Relaxed structures from a DFT study of the aqueous cleavage of the Si-O bond of Si(OH)3-OSi(OH)2F (a cluster model of SiO2) by acid hydrolysis with H3O⁺; 3 further explicit waters

They can include metastable forms and fragments. Learned potentials proposed many of the starting structures.

The reactants' complex (1 F, 14 H, 10 O and 2 Si atoms, charge +1, singlet), relaxed in B3LYP-D4 in a continuum of water:
27
pbc="F F F"
O -2.096 1.329 -0.806
Si -0.976 2.22 -0.076
O -0.985 1.908 1.527
F -1.394 3.748 -0.323
O 0.511 2.073 -0.688
Si 1.768 1.143 -1.136
O 2.475 0.393 0.109
O 2.802 2.171 -1.854
O 1.228 -0.041 -2.159
O -1.153 -0.813 2.214
O 1.183 -1.743 1.212
O 0.107 -2.181 -1.074
O -2.155 -1.307 -0.246
H -2.163 0.35 -0.651
H -0.323 2.324 2.102
H 2.042 -0.376 0.558
H 3.643 1.837 -2.199
H 0.796 0.214 -2.991
H -1.533 -1.02 3.082
H -1.135 0.167 2.146
H -1.963 -1.258 0.727
H 1.656 -2.398 1.749
H 0.389 -1.452 1.732
H 0.591 -2.164 -0.17
H 0.514 -1.419 -1.59
H -0.852 -1.896 -0.843
H -2.978 -1.811 -0.352

The products' complex (1 F, 14 H, 10 O and 2 Si atoms, charge +1, singlet), relaxed in B3LYP-D4 in a continuum of water:
27
pbc="F F F"
O -2.187 1.952 0.148
Si -0.78 2.426 -0.552
O -0.449 1.706 -1.96
F -0.935 3.984 -0.898
O 0.356 2.193 0.58
Si 1.968 -0.854 -0.558
O 3.087 -1.767 -1.307
O 2.421 0.715 -0.383
O 0.562 -0.74 -1.375
O 1.769 -1.478 0.943
O -1.575 -2.147 -0.526
O 0.018 0.053 2.514
O -2.157 -0.427 1.372
H -3.035 2.18 -0.267
H -0.094 0.784 -1.9
H 3.256 -1.653 -2.255
H 3.322 0.925 -0.089
H -0.208 -1.312 -1.116
H 0.676 -0.549 2.098
H 1.213 1.799 0.282
H 1.758 -2.438 1.081
H -1.371 -3.038 -0.195
H -2.277 -2.271 -1.187
H -1.251 -0.289 1.903
H 0.192 0.92 2.092
H -1.98 -1.119 0.656
H -2.298 0.444 0.898

An intermediate (1 F, 14 H, 10 O and 2 Si atoms, charge +1, singlet), relaxed in B3LYP-D4 in a continuum of water:
27
pbc="F F F"
O -0.006 0.884 2.89
Si -0.567 -0.162 1.773
O -2.118 0.126 1.447
F -0.427 -1.65 2.372
O 0.421 -0.068 0.516
Si 0.761 0.187 -1.07
O 2.094 1.425 -0.489
O -0.076 1.358 -1.869
O 1.926 -0.739 -1.768
O -2.984 -0.421 -1.07
O -0.471 -1.019 -1.673
O 1.722 2.72 1.692
O -0.215 -3.434 -0.787
H -0.503 1.074 3.701
H -2.506 -0.089 0.561
H 2.537 1.995 -1.14
H 0.206 2.275 -1.741
H 2.844 -0.501 -1.574
H 1.148 2.153 2.254
H -3.612 -1.156 -1.169
H -3.387 0.333 -1.531
H -1.436 -0.784 -1.547
H -0.35 -1.977 -1.354
H 1.956 1.962 0.378
H 2.548 2.826 2.189
H -0.049 -3.411 0.17
H 0.546 -3.908 -1.161

An intermediate (1 F, 14 H, 10 O and 2 Si atoms, charge +1, singlet), relaxed in B3LYP-D4 in a continuum of water:
27
pbc="F F F"
O -0.413 2.187 -2.324
Si 0.217 2.248 -0.839
O 1.827 2.275 -0.821
F -0.366 3.61 -0.224
O -0.357 1.078 0.194
Si -0.177 -0.834 -0.009
O 0.302 -0.481 -1.551
O 0.945 -0.917 1.177
O -1.777 -1.03 0.318
O -1.532 -3.878 -1.898
O -0.069 -2.661 -0.208
O 2.624 1.253 1.548
O -1.184 1.808 2.439
H -0.297 1.346 -2.797
H 2.26 1.958 0.015
H 0.605 -1.203 -2.12
H -0.719 1.383 1.136
H -2.32 -0.229 0.346
H -0.933 1.165 3.123
H 1.476 -0.114 1.386
H -2.415 -4.07 -1.54
H -0.666 -3.151 -0.89
H 0.812 -3.071 -0.197
H 2.463 1.854 2.294
H 3.542 0.956 1.654
H -2.154 1.852 2.474
H -1.694 -3.333 -2.686

An intermediate (1 F, 14 H, 10 O and 2 Si atoms, charge +1, singlet), relaxed in B3LYP-D4 in a continuum of water:
27
pbc="F F F"
O -2.704 -0.386 0.774
Si -1.623 -1.396 0.098
O -1.72 -1.467 -1.532
F -1.891 -2.872 0.667
O -0.167 -0.923 0.493
Si 1.349 -0.311 0.698
O 1.578 1.266 0.212
O 2.413 -1.117 1.676
O 1.913 -0.973 -0.812
O 0.747 0.457 2.413
O -1.602 1.574 2.413
O 0.439 -0.494 -2.789
O 0.405 1.984 -2.198
H -3.661 -0.515 0.68
H -2.534 -1.737 -1.988
H 1.477 1.953 0.887
H 2.963 -1.774 1.224
H 2.833 -0.769 -1.039
H 0.868 1.864 -1.334
H -0.438 -0.867 -2.499
H 0.777 -0.158 3.164
H -1.597 2.439 1.975
H -2.126 0.987 1.826
H 1.105 -0.757 -2.019
H 0.373 0.533 -2.687
H 0.986 2.548 -2.732
H -0.162 0.91 2.429

An intermediate (1 F, 14 H, 10 O and 2 Si atoms, charge +1, singlet), relaxed in B3LYP-D4 in a continuum of water:
27
pbc="F F F"
O 2.197 -0.371 -1.473
Si 0.718 0.091 -2.019
O -0.224 -1.2 -2.401
F 0.954 0.923 -3.375
O 0.009 0.927 -0.907
Si -0.791 1.829 0.371
O 0.575 1.515 1.364
O -0.834 3.213 -0.576
O -2.009 0.624 0.363
O -1.636 2.631 1.659
O 0.266 -2.499 1.513
O -1.614 -1.757 -0.199
O 1.989 -0.511 1.179
H 2.798 -0.912 -2.01
H 0.052 -1.858 -3.059
H 0.469 1.839 2.272
H -0.406 3.113 -1.438
H -2.717 0.783 1.006
H -1.16 -1.722 -1.088
H 1.382 -1.298 1.342
H -1.478 3.583 1.707
H -0.931 -2.098 0.46
H -0.064 -2.555 2.427
H -1.816 -0.741 0.059
H 0.638 -3.378 1.322
H 2.242 -0.543 0.213
H 1.392 0.369 1.289
